First-principles data

V2AlC (P63/mmc), Hf on V's site by PBEsol on r²SCAN geometries (remark: not checked against measurements) => Hf impurity formation energy, referenced to bulk Hf and bulk V 0.37 eV
Ti5Si3 (P63/mcm), S trapped at a vacancy of Ti, the lowest of the inequivalent Ti sites, S next to 5 Ti, including the vacancy's formation, S taken from S2 gas, removed Ti referred to the pure element by r²SCAN+rVV10 on rescaled r²SCAN geometries (remark: not checked against measurements; a site further from the vacancy may bind it more) => dissolution energy neglecting zero-point vibrations -0.47 eV, impurity solution energy after r2SCAN zero-point correction -0.43 eV
Co atom dissolved interstitially in amorphous LaAlO3, charge -1, Fermi level at mid-gap, mean over cells' lowest sites by DD-PBE0 on r²SCAN geometries (remark: not checked against measurements; a learned potential made the glass; an electronic state is unsure) => insertion energy relative to an isolated Co atom 1.47 eV
hexagonal niobium diboride (NbB2) (P6/mmm), Hf incorporated on the Nb sublattice (Hf(Nb)) by PBEsol on r²SCAN geometries (remark: not checked against measurements) => Hf impurity formation energy, referenced to bulk Hf and bulk Nb -0.86 eV
Mo3Al (Pm-3n), W on Mo's site, rich limits set by the pure elements or spontaneous vacancies, ignoring other compounds by r2SCAN (remark: not checked against measurements) => W impurity formation energy in the Mo-rich limit, referenced to bulk W 0.23 eV, W impurity formation energy in the Al-rich limit, referenced to bulk W -0.11 eV
cubic AlSc (Pm-3m), Sb incorporated on the Sc sublattice (Sb(Sc)) by optB86b-vdW on r²SCAN geometries (remark: not checked against measurements; may not be converged with the cell's size) => Sb impurity formation energy, referenced to bulk Sb and bulk Sc 1.82 eV
hexagonal hafnium diboride (HfB2) (P6/mmm), Fe incorporated on the B sublattice (Fe(B)), rich limits set by the pure elements or spontaneous vacancies, ignoring other compounds by RPBE on r²SCAN geometries (remark: not checked against measurements; may not be converged with the cell's size) => Fe impurity formation energy in the Hf-rich limit, referenced to bulk Fe 2.42 eV, Fe impurity formation energy in the B-rich limit, referenced to bulk Fe 3.88 eV
orthorhombic zirconium disilicide (ZrSi2) (Cmcm), Au at an interstitial site (Au(i)) by optB86b-vdW on r²SCAN geometries (remark: not checked against measurements) => dissolution energy of Au, referenced to bulk Au 2.04 eV
cubic columbium carbide (NbC) (Fm-3m), Ge incorporated on the Nb sublattice (Ge(Nb)) by PBEsol on r²SCAN geometries (remark: not checked against measurements; the ideal crystal is unstable in this method) => Ge impurity formation energy, referenced to bulk Ge and bulk Nb 4.48 eV
cubic cobalt disilicide (CoSi2) (Fm-3m), Rh incorporated on the Si sublattice (Rh(Si)), rich limits set by the pure elements or spontaneous vacancies, ignoring other compounds by PBEsol on r²SCAN geometries (remark: not checked against measurements) => Rh impurity formation energy in the Co-rich limit, referenced to bulk Rh 0.09 eV, Rh impurity formation energy in the Si-rich limit, referenced to bulk Rh 0.96 eV
hexagonal molybdenum monophosphide (MoP) (P-6m2), In incorporated on the P sublattice (In(P)), rich limits set by the pure elements or spontaneous vacancies, ignoring other compounds by RPBE on r²SCAN geometries (remark: not checked against measurements) => In impurity formation energy in the Mo-rich limit, referenced to bulk In 2.28 eV, In impurity formation energy in the P-rich limit, referenced to bulk In 3.54 eV
tetragonal Ta4N3 (I4/mmm), F at an interstitial site (F(i)), most stable site, F taken from HF with release of H2 by r²SCAN+rVV10 on rescaled r²SCAN geometries (remark: not checked against measurements) => dissolution energy neglecting zero-point vibrations 2.77 eV, impurity solution energy after r2SCAN zero-point correction 2.71 eV
an extra W atom in amorphous Ni50Zr50, relaxed from the largest voids, mean over sites by PBEsol on r²SCAN geometries (remark: not checked against measurements; a learned potential made the glass) => heat of solution relative to bulk W 1.10 eV, E_sol at the saddle point of the easiest hop, referenced to bulk W 2.34 eV
Mo2C (Pbcn), O trapped at a vacancy of Mo, O next to 5 Mo and 2 C, including the vacancy's formation, O taken from O2 gas, removed Mo referred to the pure element by PBEsol on rescaled r²SCAN geometries (remark: not checked against measurements; a lower form may have been missed) => dissolution energy neglecting zero-point vibrations 1.29 eV, impurity solution energy after r2SCAN zero-point correction 1.32 eV
Ti atom dissolved interstitially in amorphous HfO2, charge +4, Fermi level at mid-gap, mean over cells' lowest sites by HSE06 on r²SCAN geometries (remark: not checked against measurements; a learned potential made the glass) => insertion energy relative to an isolated Ti atom -8.14 eV
tetragonal AlTiN2 (I41/amd), Rh incorporated on the Al sublattice (Rh(Al)), an ordered alloy by RPBE on r²SCAN geometries (remark: not checked against measurements) => Rh impurity formation energy, referenced to bulk Rh and bulk Al 4.06 eV
hexagonal vanadium(III) nitride (VN) (P-6m2), Mo incorporated on the vanadium sublattice (Mo(V)) by PBEsol on r²SCAN geometries (remark: not checked against measurements) => Mo impurity formation energy, referenced to bulk Mo and bulk V 1.19 eV
CuAl2 (I4/mcm), Cd on Al's site, rich limits set by the pure elements or spontaneous vacancies, ignoring other compounds by RPBE on r²SCAN geometries (remark: not checked against measurements) => Cd impurity formation energy in the Cu-rich limit, referenced to bulk Cd 0.52 eV, Cd impurity formation energy in the Al-rich limit, referenced to bulk Cd 0.74 eV
Rh atom dissolved interstitially in amorphous ZrO2, charge +2, Fermi level at mid-gap, mean over cells' lowest sites by PBEsol on r²SCAN geometries (remark: not checked against measurements; a learned potential made the glass) => heat of solution relative to bulk Rh 1.91 eV, insertion energy relative to an isolated Rh atom -4.76 eV
Ni2Si (Pnma), Ar trapped at a vacancy of Si, Ar next to 10 Ni and 2 Si, including the vacancy's formation, Ar taken from Ar gas, removed Si referred to the pure element by PBEsol on rescaled r²SCAN geometries (remark: not checked against measurements) => dissolution energy neglecting zero-point vibrations 8.13 eV, impurity solution energy after r2SCAN zero-point correction 8.17 eV
cubic scandium trialuminide (Al3Sc) (Pm-3m), Y incorporated on the Sc sublattice (Y(Sc)), rich limits set by the pure elements or spontaneous vacancies, ignoring other compounds by r2SCAN (remark: not checked against measurements) => Y impurity formation energy in the Al-rich limit, referenced to bulk Y -1.65 eV, Y impurity formation energy in the Sc-rich limit, referenced to bulk Y 0.32 eV
Au atom dissolved interstitially in amorphous W50Si20N30, relaxed from the largest voids, mean over sites by RPBE on r²SCAN geometries (remark: not checked against measurements; a learned potential made the glass; an estimate, as the glass settled further at some sites) => heat of solution relative to bulk Au 1.32 eV
Ir atom dissolved interstitially in amorphous CaMgSi2O6, charge -1, Fermi level at mid-gap, mean over cells' lowest sites by r²SCAN+rVV10 on r²SCAN geometries (remark: not checked against measurements; a learned potential made the glass) => heat of solution relative to bulk Ir 4.24 eV, insertion energy relative to an isolated Ir atom -3.33 eV
RhSi (Pnma), Br trapped at a vacancy of Rh, Br next to 6 Si and 1 Rh, including the vacancy's formation, Br taken from HBr with release of H2, removed Rh referred to the pure element by PBEsol on rescaled r²SCAN geometries (remark: not checked against measurements) => dissolution energy neglecting zero-point vibrations 5.33 eV, impurity solution energy after r2SCAN zero-point correction 5.33 eV